| crystal | symmetry | theory | calculated dE_g^dir/d ln V [eV] | normalized volume derivative of the magnetic moment, (V/M)(dM/dV) | bulk modulus under hydrostatic loading [GPa] |
|---|---|---|---|---|---|
| ZnMoF5 | C2/c, #15 | r2SCAN+U | -1.56 | 0.04 | 60.2 |